Computed values

crystal & case & method & remark & Ta 4f7/2 relative binding energy (substrate line set to zero) [eV] & initial-state term of ΔE$_{B}$(Ta 4f7/2) relative to the substrate line [eV] & core-hole screening contribution to the Ta 4f7/2 BE shift relative to the substrate signal [eV] \\
\hline
bare cubic TaN(100), distorted & surface Ta atom (bonded to 3 N, and to 2 O of the adsorbate; 0.2 Å above the adsorbate-free surface's top heavy atom) beside reacted O3 (split into 3 × O (on Ta)), coverage 0.65 per nm² & r2SCAN ΔSCF on r2SCAN+rVV10 geometries & its lab check passed, but had no case like this; the thin slab distorts; the surface is metastable, as it has a lower form; the slab is probably too thin, so it may be 0.4 eV off; other products may be lower & 0.59 & 0.27 & 0.32 \\